Compound  Symmetry  Method  Result
Na2ZnGeSeS3  Cm  r2SCAN  ⟨d_NN⟩ (Ge site, 4-fold coordination) 2.266 Å
Zr2AuCd  P4mm  SevenNet-0 (machine-learned potential)  elastic stiffness c44 24.16 GPa; polycrystalline Poisson's ratio ν (Hill average) 0.397; polycrystalline longitudinal sound velocity 3.573 km/s; polycrystalline transverse sound velocity 1.480 km/s; elastic Debye temperature θ_D 180.2 K
PtAu2Zn3  P4/mmm  LDA  near-Fermi-level density of states (DOS, window half-width ≈ 0.2 eV) 0.299 states/eV per atom
Mg3NCl2I  Pm  PBEsol  calculated energy gap 2.18 eV